First-principles data

Crystal; Space group; Case; Method; Remark; Result
AgNiB2Cl8; P-3m1; -; r2SCAN; doubtful: the average over energy may be far from the value at the Fermi level itself, and can even change the other way; DOS within ~0.4 eV of EF 0.232 states/eV per atom
Sn4NO; I41md; -; vdW-DF2; -; DOS within ~0.4 eV of EF 0.447 states/eV per atom
Pt2S2SeTe; P2_1/m; under 2 GPa; LDA; -; DOS within ~0.4 eV of EF 0.287 states/eV per atom
ZnFe8Zr3; R3m; spin-unpolarized; PBEsol; -; "DOS within ~0.4 eV of EF 1.667 states/eV per atom; total energy with respect to the ferromagnetically initialised solution 144.7 meV per Fe atom"